Q: What does r2SCAN, from the optical spectrum give for Li2PtCd2 (space group R-3m) (wavelength: 633, thickness: 10)?
A: The intraband plasma energy ħω_p is 6.64 eV.

Task: estimate the r2SCAN+rVV10 result for PdZr2Se2S4 (space group R-3m).
Answer: magnetization M 0.00 μ_B/atom